Calculated properties

Crystal & Space group & System & Functional & Remark & Gallium-69 contact hyperfine constant [MHz] & Axial hyperfine coupling constant b of ⁶⁹Ga (with A∥ = a + 2b) [MHz] \\
\hline
β-Ga2O3 & - & fluorine on the oxygen site complexed with a gallium vacancy, charge +1, spin 3/2, on the Ga site with 4 O at a mean 1.84 Å and the O site with 3 Ga at a mean 1.91 Å, about Cs symmetry, nucleus: Ga with 4 O at 1.82 to 1.87 Å, 1.87 Å from the atom with the most spin, mean of 2 alike & HSE06 & the ground state is unsure; the isotropic part lacks core polarization & -33.1 & 0.56 \\
wurtzite GaN & P63mc & interstitial iron, charge +3, spin 5/2, about C3v symmetry, nucleus: Ga with 4 N at 1.93 to 2.02 Å, 4.21 Å from the atom with the most spin, mean of 3 alike & HSE06 & the isotropic part lacks core polarization & 0.78 & 0.73 \\
InGaZnO4 & P2/m & magnesium on the zinc site complexed with interstitial oxygen, Ga and Zn ordered in rows, charge +1, spin 1/2, about Cs symmetry, nucleus: Ga with 5 O at 1.87 to 2.14 Å, 4.49 Å from the atom with the most spin, mean of 2 alike & HSE06 & the isotropic part lacks core polarization & -5.62 & 0.38 \\